Calculated properties

compound; symmetry; system; theory; remark; electron effective mass [electron masses]
Zr3PtS8; R-3m; -; GFN1-xTB (tight binding); -; 0.80
Bi2O2ICl; Pmn21; -; r2SCAN+D3(BJ); -; 0.55
LiAgGa2S4; I-42m; -1.2% biaxial strain in the (001) plane; PBEsol+D3; doubtful: the differences between the cells may be largely numerical noise or rounding; 0.23
InAl2PAs2; I-4m2; at 2 GPa; LDA (VWN); -; 0.11
KO; P-62m; -; r2SCAN; -; 0.81
TaNb2VO10; Pm; +2% uniaxial strain along [010], other dimensions held; PBEsol+U; doubtful: the differences between the cells may be largely numerical noise or rounding; 1.56
Rb2LaLuS4; C2/m; -; PBE; doubtful; 0.63
ScAlN2; P3m1; at 5 GPa; PBE; doubtful; 0.76